Calculated properties

WMo2S4Te2 in No. 8 | r²SCAN+D3(BJ) | static dielectric constant: 13.5
ZrPd2O6 in P-31m | DFT (r2SCAN) | static dielectric constant: 22.9